Simulation summary

compound & space group & functional & ε_inf & lowest Γ-point optical vibrational wavenumber [cm^-1] & ω_max(Γ) with LO–TO splitting [cm^-1] & mean polar phonon frequency [cm^-1] \\
\hline
Na2ZnSiO4 & Pc & DFT (r2SCAN) & 2.63 & 100 & 988 & 289 \\